Crystal; Case; Theory; Remark; IR intensity per cell with the field normal to the surface [km/mol]
hydroxylated α-cristobalite SiO₂(101) (single silanols, 4.9 OH/nm²); "band of the wag of CH2 bonded to C and O (the lower in wavenumber of 2 such; one mode per cell) at the reacting site after the step O-HfCl3* + glycol → O-HfCl2(OCH2CH2OH)* + HCl (earlier: HfCl4 binds at O-H and loses Cl as HCl), 1.6 nm² supercell"; r2SCAN+rVV10; "not checked against measurements; the product may have lower forms"; 1.1